Simulation summary

transition-state theory on r²SCAN+rVV10 gives the reaction La-O + NH3 → La-NH2 + H-O of one molecule with one La-O bond in amorphous phase of LaAlO3 (single typical site, bond length 2.59 Å, first shell of target La: 7 O, of leaving O: 1 Al and 3 La, angles to the bond at O: 92°, 99°, 102°) (remark: not checked against measurements; a learned potential made the glass; other bonds change too; may be several orders of magnitude too high; the search is unsure in glasses with a metal; a higher saddle may lie on the way; no tunnelling or back reaction) a log10 of the reaction rate constant k in s⁻¹ at 25 °C, starting from the molecular precursor state beside the bond of -12.8 and a log₁₀ k_eff (effective rate per bond in s⁻¹, equilibrium with 1 bar gas, 25 °C) of -26.6.
r2SCAN predicts that substitutional Ge_(1−x)C_x (Fd-3m, x = 3.12%, [C] = 1.4×10²¹ cm⁻³) (periodically repeated neutral dopants, lattice constants fixed at the undoped r2SCAN values, no SOC, L-point conduction band edge) (remark: not checked against measurements; the doped cell is a semimetal) has an energy shift of the top of the valence band on doping, with the cores of the host atoms lined up of -0.046 eV, a retained spectral weight at the valence band maximum (VBM) of 93 %, a C share of the VB edge of 2.6 %, a conduction-band shift ΔEc relative to the undoped crystal, aligned at the host cores of -0.166 eV, an unfolded weight at the conduction band edge Ec of 90 % and a projection of the CBM state onto C of 2.5 %.
r2SCAN predicts that an O atom (bonded to 1 Ga and 3 Zn; 3.40 Å from the defect) at an O vacancy (charge 0; the missing O was bonded to 1 In and 2 Zn; nearest metals In at 1.8 Å, Zn at 1.8 Å, Zn at 2.2 Å, Zn at 2.8 Å and In at 3.4 Å) in amorphous mixed oxide of indium, gallium and zinc in the atomic proportions 1:1:2 (remark: not checked against measurements; a learned potential made the glass; with the core hole its sign may differ) has an initial-state contribution to the O 1s binding energy shift from the average over O atoms in the defect-free film of 0.09 eV and an initial-state O 1s core-level binding energy shift relative to the same atom in the defect-free structure of 0.08 eV.
RPBE//rev-vdW-DF2 gives CH3C(CH3)C(CH3)CH3* → CH3C(CH2)C(CH3)CH3* + H* on Ru/Si-terminated RuSi(110) with the CsCl structure (remark: not checked against measurements) a reaction energy at infinite separation of the adsorbed species of 0.30 eV.
r²SCAN+rVV10 predicts that the etch step (*O)3Si(CH3) + H2O(g) → (*O)2Si(CH3)(OH) + *OH (H2O breaking the Si-O back bond) on α-cristobalite SiO2(101) with 4.9 single silanols per nm² (1.63 nm² cell) has an out-of-plane dipole change per cell with the reaction products still adsorbed (relative to the surface before reaction, positive outwards) of 0.11 e Å.
r²SCAN on PBEsol geometries gives random substitution of titanium by silicon in hexagonal Ti (titanium) (space group P63/mmc, #194) (defect-to-lattice-site ratio 12.0:100) an estimated relative weight of Ti states in the Fermi-level PDOS of 99 % and an estimated relative weight of Si states in the Fermi-level PDOS of 1 %.
transition-state theory on r²SCAN+rVV10 predicts that the reaction Ru(tmm)(CO)3 → C7H5O3Ru* + H* (by C-H scission; Ru(tmm)(CO)3 = tricarbonyl(trimethylenemethane)ruthenium) at a full inhibitor layer of acetic acid (bound by AcOH → C2H3O* + O* + ½ H2; 3.9 per nm²), less one molecule per cell, on clean Mo(110) surface (10 Pa gas pressure, 1.54 nm² cell) (remark: not checked against measurements; assumes that the H is carried off; no path to this product was searched; with estimated vibrations) has a log10(net TOF / s⁻¹) at 150 °C, without competing reactions of -3.6, a log10(net TOF / s⁻¹) at 250 °C, without competing reactions of -3.5 and a log10(net TOF / s⁻¹) at 350 °C, without competing reactions of -3.4.
r2SCAN gives the Σ33 [1-10](441) symmetric tilt CSL boundary in BCC Ta (remark: may depend on the cell's size) a largest interstitial site radius, taken to the nearest atomic centre rather than the atom's surface of 2.19 Å.
LDA gives cubic zinc-blende GaN with 12.5% of the cations substituted by Mg and 12.5% by Zr (zero stress, one Ga36Mg6Zr6N48 special quasirandom structure (SQS)) (remark: not checked against measurements) a relative energy with respect to the wurtzite phase of 15.8 meV per formula unit.
RPBE on rescaled rev-vdW-DF2 geometries gives N substituting for one Ti atom 1.3 Å beneath the Si-terminated (021) surface of C49-TiSi2 (axes a < c < b, N relaxes off the site) (remark: the same calculation in rev-vdW-DF2 missed its lab check on pure metals; the real surface would probably be partly covered by its own adatoms; a host atom moved far off its site) a ΔE_sub (N from NH3(g) − 3/2 H2(g), Ti to Ti(s)) of 2.77 eV and an E_seg (vs. equivalent site 4.5 Å deep, negative when this site is preferred) of -1.31 eV.
HSE06 on r²SCAN geometries predicts that an In atom (bonded to 5 O; to 6 O without the defect; 2.97 Å from the defect) at interstitial H (charge -1; as H on metal; nearest metals Ga at 1.5 Å, In at 3.0 Å, In at 3.0 Å, Ga at 3.1 Å and Ga at 3.2 Å) in amorphous In-Ga oxide (In:Ga = 1:2) (remark: such values missed their lab check, which had only other elements; a learned potential made the glass; usually not the lowest form at this charge) has a ¹¹⁵In quadrupolar coupling constant C_Q of -325 MHz.
HSE06 gives O interstitial in amorphous InGaZnO4 (cooling rate 270 K/ps) (at a site where it rests at charge 0 as a peroxide ion, with O bonded to Zn at 1.94 Å, Zn at 1.98 Å, and O bonded to Zn at 1.93 Å, In at 2.15 Å, Fermi level at the conduction band minimum, against ½O2) (remark: a learned potential made the glass; not checked against measurements, and a related check on crystals missed; one site in one model) a charged-state formation energy (q = 0) of 1.09 eV and a charged-state formation energy (q = -2) of -0.31 eV.
r2SCAN gives a Ga atom (bonded to 4 O; 3.56 Å from the defect) at interstitial H (charge -1; as H on metal; nearest metals Zn at 1.7 Å, In at 1.9 Å, Zn at 2.5 Å, In at 2.9 Å and Zn at 3.2 Å) in amorphous In-Ga-Zn oxide (In:Ga:Zn = 1:1:4) (remark: not checked against measurements; a learned potential made the glass; usually not the lowest form at this charge; without the cell's charged background, about 0.2 eV higher per unit of positive charge; with the core hole its sign may differ) an initial-state contribution to the Ga 1s binding energy shift from the average over Ga atoms in the defect-free film of -0.25 eV and an initial-state Ga 1s core-level binding energy shift relative to the same atom in the defect-free structure of 0.03 eV.
PBE0-D3(BJ)/SMD//B3LYP-D4 gives the aqueous cleavage of the Si-Si bond of SiH3-SiH3 (a cluster model of silicon) by HO2⁻ (keeping its O-O bond) (associative attack at 1 molar etchant, with 3 more water molecules included explicitly) (remark: this method missed its lab check; the change with temperature is unreliable) a log10 k (Eyring, per bond, k in s⁻¹, 80 °C, 1 M etchant) of 2.2.
RPBE predicts that a lone Ag ad-atom on Co(0001) has a minimum adatom–Co distance at the TS of the lowest-barrier hop of 2.60 Å, a hTS of the easiest hop (zero at the clean surface's outermost atom) of 2.23 Å, a Bader charge at the saddle point for the most favorable hop of 0.00 e and an adatom local spin magnetic moment, magnitude, by Hirshfeld analysis at the saddle of the minimum-barrier hop of 0.00 μ_B.
r²SCAN+rVV10 predicts that wurtzite GaN co-doped with Ca (16.7% of cation sites) and Zr (16.7% of cation sites) (zero stress, one Ga32Ca8Zr8N48 special quasirandom structure (SQS)) has an effective number of nearest neighbors of Ga of 3.9, a mean bond length at Ga sites of 1.963 Å, an effective number of nearest neighbors of Ca of 4.0, a mean bond length at Ca sites of 2.289 Å, an effective number of nearest neighbors of Zr of 4.0 and a mean bond length at Zr sites of 2.069 Å.
rev-vdW-DF2 on r²SCAN+rVV10 geometries gives one lead atom on an unsupported, defect-free monolayer of 1H-WS2 (remark: not checked against measurements; assumes that the spin changes freely) an out-of-plane migration barrier through the layer from the landing site of 8.11 eV.
r²SCAN+rVV10//rev-vdW-DF2 predicts that the dissociation of SiBrI* into SiBr* and I* on Si-terminated hexagonal MoSi2(10-11) (remark: not checked against measurements; the surface itself rearranges) has a reaction energy at infinite separation of the adsorbed species of -0.69 eV.
PBE0-D3(BJ)//ωB97X-D3(BJ) gives the gas-phase dissociation GaF3(PMe3) → GaF3 + PMe3 (remark: not checked against measurements) a BDE(0 K) of 1.76 eV.
scalar-relativistic r²SCAN gives an isolated pair of neutral Ta and Ir atoms (lowest electronic state found) an energy gap between the two lowest electronic configurations found at 1.8 Å of 0.05 eV and an energy gap between the two lowest electronic configurations found at 2 Å of 0.08 eV.
PBEsol on r²SCAN+rVV10 geometries gives rutile TiO2 with 2 Sc for Ti and 2 interstitial H in 8 formula units (lowest arrangement found, stress-free, space group P1, the ideal rutile cell's axes a ≤ b) (remark: this method missed its lab check) an optical dielectric constant ε_opt (E ∥ a) of 5.83, an ε∞ (E ∥ b) of 5.86 and a high-frequency dielectric constant along c of 6.60.
LAK on r²SCAN geometries predicts that a Ga atom (bonded to 4 O at 1.80 to 1.90 Å) (the lower in coupling of 2 such) in amorphous In-Ga-Zn oxide (In:Ga:Zn = 2:3:1) (defect-free, quenched sample 1) (remark: such values missed their lab check; a learned potential made the glass) has a ⁷¹Ga NMR quadrupolar coupling parameter C_Q of -19.5 MHz.
transition-state theory on r²SCAN+rVV10 predicts that the reaction AsH3 → AsH2* + H* (opening one of the surface's Si-Si bonds) on Si(100)-(2×1), with one H on each dimer atom (1.18 nm² cell, gas at 10 Pa) (remark: this method missed its lab check on sticking probabilities) has a log10(net TOF / s⁻¹) at 150 °C, without competing reactions of -18.1, a log10(net TOF / s⁻¹) at 250 °C, without competing reactions of -14.4, a log10(net TOF / s⁻¹) at 350 °C, without competing reactions of -11.8 and a log10(net TOF / s⁻¹) at 450 °C, without competing reactions of -10.0.
r²SCAN-D4//PBE0-D3(BJ) gives the gas-phase reaction InMe2(NEtMe) → InHMe2 + MeN=CHMe (remark: not checked against measurements) a 298 K reaction enthalpy of 93.2 kJ/mol.